amorphous Ta2O5 with 4.7 OH per nm², (cyclopentadienyl)trimethoxohafnium adsorbed, 1.27 nm² cell by transition-state theory on ωB97M-V//r2SCAN+rVV10 (remark: not checked against measurements; includes a rearrangement of the surface; one patch of a glass that a learned potential made; the slab has a lower form) => activation energy of non-dissociative desorption at 250 °C (Arrhenius) 2.35 eV, base-10 logarithm of the rate constant for desorption of the intact molecule in s⁻¹ at 150 °C -3.5, base-10 logarithm of the rate constant for desorption of the intact molecule in s⁻¹ at 250 °C 1.9, base-10 logarithm of the rate constant for desorption of the intact molecule in s⁻¹ at 350 °C 5.5, base-10 logarithm of the rate constant for desorption of the intact molecule in s⁻¹ at 450 °C 8.1
amorphous TiO2 with 4.1 OH per nm², TiCl4 adsorbed on a full inhibitor layer of acetic acid (bound by AcOH + OH* → C2H3O2* + H2O; 4.1 per nm²), less one molecule per cell,, 1.46 nm² cell by transition-state theory on optB88-vdW//r2SCAN+rVV10 (remark: not checked against measurements; one patch of a glass that a learned potential made; with estimated vibrations) => activation energy of non-dissociative desorption at 250 °C (Arrhenius) 0.82 eV, base-10 logarithm of the rate constant for desorption of the intact molecule in s⁻¹ at 150 °C 7.7, base-10 logarithm of the rate constant for desorption of the intact molecule in s⁻¹ at 250 °C 9.6, base-10 logarithm of the rate constant for desorption of the intact molecule in s⁻¹ at 350 °C 10.9
clean tungsten (110) surface, tetrakis(dimethylamido)molybdenum adsorbed on a full inhibitor layer of (dimethylamino)trimethylsilane (bound by SiMe3(NMe2) → SiC5H14N* + ½ H2; 2.0 per nm²), less one molecule per cell,, 1.48 nm² of surface per supercell by transition-state theory on rev-vdW-DF2//r2SCAN+rVV10 (remark: not checked against measurements; with estimated vibrations) => activation energy of non-dissociative desorption at 250 °C (Arrhenius) 2.58 eV, base-10 logarithm of the rate constant for desorption of the intact molecule in s⁻¹ at 150 °C -7.6, base-10 logarithm of the rate constant for desorption of the intact molecule in s⁻¹ at 250 °C -1.7, base-10 logarithm of the rate constant for desorption of the intact molecule in s⁻¹ at 350 °C 2.2
bare Cu(111), isopropoxodimethylaluminium adsorbed on a full inhibitor layer of acetic acid (bound by AcOH → C2H3O2* + ½ H2; 6.7 per nm²), 1.48 nm² cell by transition-state theory on optB88-vdW//r2SCAN+rVV10 (remark: not checked against measurements; the inhibitors move aside, over an unknown barrier; with estimated vibrations) => activation energy of non-dissociative desorption at 250 °C (Arrhenius) 0.66 eV, base-10 logarithm of the rate constant for desorption of the intact molecule in s⁻¹ at 150 °C 11.0, base-10 logarithm of the rate constant for desorption of the intact molecule in s⁻¹ at 250 °C 12.5
amorphous SiO2 surface with an OH density of 4.1 nm⁻², butylsilane adsorbed, 1.45 nm² of surface per supercell by transition-state theory on ωB97M-V//r2SCAN+rVV10 (remark: not checked against measurements; one patch of a glass that a learned potential made; the slab has a lower form) => activation energy of non-dissociative desorption at 250 °C (Arrhenius) 0.66 eV, base-10 logarithm of the rate constant for desorption of the intact molecule in s⁻¹ at 150 °C 9.5, base-10 logarithm of the rate constant for desorption of the intact molecule in s⁻¹ at 250 °C 11.0, base-10 logarithm of the rate constant for desorption of the intact molecule in s⁻¹ at 350 °C 12.0, base-10 logarithm of the rate constant for desorption of the intact molecule in s⁻¹ at 450 °C 12.7
amorphous Al2O3 with 7.2 OH per nm², carrying the product of O-H* + Ru(PhEt)(Et-chd) → O-Ru(PhEt)(Et-chd·H)*, H2 adsorbed, 1.11 nm² cell by transition-state theory on optB88-vdW//r2SCAN+rVV10 (remark: not checked against measurements; one patch of a glass that a learned potential made; the slab has a lower form) => activation energy of non-dissociative desorption at 250 °C (Arrhenius) 0.06 eV, base-10 logarithm of the rate constant for desorption of the intact molecule in s⁻¹ at 150 °C 12.1, base-10 logarithm of the rate constant for desorption of the intact molecule in s⁻¹ at 250 °C 12.2, base-10 logarithm of the rate constant for desorption of the intact molecule in s⁻¹ at 350 °C 12.3, base-10 logarithm of the rate constant for desorption of the intact molecule in s⁻¹ at 450 °C 12.3
amorphous Si3N4 with 4.3 NH2 and 4.3 NH per nm², RuO4 adsorbed on a full inhibitor layer of butylamine (bound by BuNH2 → C4H11N*; 1.7 per nm²), 1.16 nm² cell by transition-state theory on rev-vdW-DF2//r2SCAN+rVV10 (remark: not checked against measurements; one patch of a glass that a learned potential made; the adsorbed precursor is ionized, so this holds only at about one per cell; the slab has a lower form; with estimated vibrations) => activation energy of non-dissociative desorption at 250 °C (Arrhenius) 0.99 eV, base-10 logarithm of the rate constant for desorption of the intact molecule in s⁻¹ at 150 °C 3.6, base-10 logarithm of the rate constant for desorption of the intact molecule in s⁻¹ at 250 °C 5.9, base-10 logarithm of the rate constant for desorption of the intact molecule in s⁻¹ at 350 °C 7.4
clean molybdenum (110) surface, tricarbonyl(trimethylenemethane)ruthenium adsorbed, 1.12 nm² of surface per supercell by transition-state theory on optB88-vdW//r2SCAN+rVV10 (remark: not checked against measurements; the adsorbed molecule has a nearly broken bond) => activation energy of non-dissociative desorption at 250 °C (Arrhenius) 5.00 eV, base-10 logarithm of the rate constant for desorption of the intact molecule in s⁻¹ at 150 °C -39.4, base-10 logarithm of the rate constant for desorption of the intact molecule in s⁻¹ at 250 °C -27.9, base-10 logarithm of the rate constant for desorption of the intact molecule in s⁻¹ at 350 °C -20.2, base-10 logarithm of the rate constant for desorption of the intact molecule in s⁻¹ at 450 °C -14.7
Cu2O(100) with a bridging OH density of 5.6 nm⁻², as a model of the native oxide on Cu, acetic acid adsorbed, 1.43 nm² of surface per supercell by transition-state theory on HSE06-D3(BJ)//r2SCAN+rVV10 (remark: not checked against measurements) => activation energy of non-dissociative desorption at 250 °C (Arrhenius) 0.80 eV, base-10 logarithm of the rate constant for desorption of the intact molecule in s⁻¹ at 150 °C 7.8, base-10 logarithm of the rate constant for desorption of the intact molecule in s⁻¹ at 250 °C 9.6, base-10 logarithm of the rate constant for desorption of the intact molecule in s⁻¹ at 350 °C 10.8, base-10 logarithm of the rate constant for desorption of the intact molecule in s⁻¹ at 450 °C 11.7
amorphous HfO2 surface with an OH density of 6.7 nm⁻², H2O adsorbed on a full inhibitor layer of pyrrole (bound by pyrrole + OH* → C4H4N* + H2O; 3.3 per nm²), 1.19 nm² of surface per supercell by transition-state theory on HSE06-D3(BJ)//r2SCAN+rVV10 (remark: r2SCAN+rVV10 missed its lab check on layers' densities and losses; one patch of a glass that a learned potential made) => activation energy of non-dissociative desorption at 250 °C (Arrhenius) 0.88 eV, base-10 logarithm of the rate constant for desorption of the intact molecule in s⁻¹ at 150 °C 5.9, base-10 logarithm of the rate constant for desorption of the intact molecule in s⁻¹ at 250 °C 7.9, base-10 logarithm of the rate constant for desorption of the intact molecule in s⁻¹ at 350 °C 9.3, base-10 logarithm of the rate constant for desorption of the intact molecule in s⁻¹ at 450 °C 10.2
clean platinum (111) surface, tricarbonyl(trimethylenemethane)ruthenium adsorbed, 1.07 nm² of surface per supercell by transition-state theory on rev-vdW-DF2//r2SCAN+rVV10 (remark: this method missed its lab check on desorption; its electronic state is in doubt; the adsorbed molecule has a nearly broken bond) => activation energy of non-dissociative desorption at 250 °C (Arrhenius) 3.25 eV, base-10 logarithm of the rate constant for desorption of the intact molecule in s⁻¹ at 150 °C -19.5, base-10 logarithm of the rate constant for desorption of the intact molecule in s⁻¹ at 250 °C -12.0, base-10 logarithm of the rate constant for desorption of the intact molecule in s⁻¹ at 350 °C -7.0, base-10 logarithm of the rate constant for desorption of the intact molecule in s⁻¹ at 450 °C -3.4
Cl-terminated Si0.5Ge0.5(100)-(2×1) (one Cl per dimer atom), SiH4 adsorbed, 1.22 nm² of surface per supercell by transition-state theory on rev-vdW-DF2//r2SCAN+rVV10 (remark: not checked against measurements; one random arrangement of the alloy) => activation energy of non-dissociative desorption at 250 °C (Arrhenius) 0.02 eV, base-10 logarithm of the rate constant for desorption of the intact molecule in s⁻¹ at 150 °C 12.8, base-10 logarithm of the rate constant for desorption of the intact molecule in s⁻¹ at 250 °C 12.9, base-10 logarithm of the rate constant for desorption of the intact molecule in s⁻¹ at 350 °C 12.9, base-10 logarithm of the rate constant for desorption of the intact molecule in s⁻¹ at 450 °C 12.8